crystal & symmetry & functional & result \\
\hline
monoclinic CoNb2O6 (cobalt niobate) & C2/m & r2SCAN+U & conduction-band effective mass 1.90 m0 \\
orthorhombic NiP3O9 & P2_12_12_1 & r2SCAN+U & number of 3d electrons per nickel atom in filled states 8.0; DOS-weighted average of E − E_VBM over occupied Ni 3d states -3.03 eV; number of 3p electrons per phosphorus atom in filled states 1.1; DOS-weighted average of E − E_VBM over occupied P 3p states -5.73 eV; number of 2p electrons per oxygen atom in filled states 5.0; DOS-weighted average of E − E_VBM over occupied O 2p states -2.99 eV \\
Tl2MnNp2Se6 & C2/m & r2SCAN+rVV10 & Bader partial charge averaged over Tl sites 0.59 e; Bader partial charge averaged over Mn sites 1.19 e; Bader partial charge averaged over Np sites 1.89 e; Bader partial charge averaged over Se sites -1.02 e \\
monoclinic Rb2PbCl4F2 & C2/m & r2SCAN+rVV10 & computed minimum vertical band gap in the presence of SOC 2.28 eV \\
monoclinic C13H18BrNO & P2_1 & r2SCAN+rVV10 & energy above the ground-state hull 182 meV atom⁻¹; cohesion energy 4.58 eV atom⁻¹; ρ 1.55 g/cm^3 \\
orthorhombic AgMoO2(AsO4) & P2_12_12_1 & DFT-r2SCAN & effective electron mass in the a direction 1.2 m0; effective electron mass in the c direction 2.7 m0; b-axis electron effective mass 4.1 m0 \\
Ce2PdPtP2 & P-6m2 & DFT-r2SCAN & mean atomic volume 20.4 A^3/atom \\
hexagonal V4SiC2P & P-6m2 & DFT-r2SCAN & Im ε_inter at ħω = 3 eV 13; Im ε_inter at ħω = 5 eV 13 \\
cubic K2URuO6 & Fm-3m & DFT-r2SCAN & number of 4d electrons per ruthenium atom in filled states 5.8; occupied Ru 4d band centre relative to E_F -4.06 eV; number of 2p electrons per oxygen atom in filled states 4.7; occupied O 2p band centre relative to E_F -3.99 eV \\
monoclinic Li2YNpTe4 & P2/m & r2SCAN+rVV10 shifted to the HSE06 gap & computed absorption onset relative to the band gap 0.04 eV; direct optical absorption onset E_onset at 10 μm⁻¹ 2.07 eV; optical absorption coefficient for vertical transitions at a wavelength of 589 nm 12 per μm; ideal solar cell efficiency for a 0.5 μm thick absorber with direct absorption only 30.8 % \\
trigonal LiCdScF6 & P-31c & r2SCAN shifted to the HSE06 gap & refractive index perpendicular to the c axis at 589 nm 1.52; c-axis refractive index at 589 nm 1.50 \\
monoclinic Cs2MgZn2S4 & C2/m & r2SCAN+rVV10 & electron effective mass for density of states calculations 0.74 m0; effective conduction band density of states (300 K) 1.6e+19 cm^-3; gap to the next-higher conduction band 0.31 eV; valence-band hole effective mass 1.3 m0; valence band DOS mass 2.7 m0; N_v at 300 K 1.1e+20 cm^-3 \\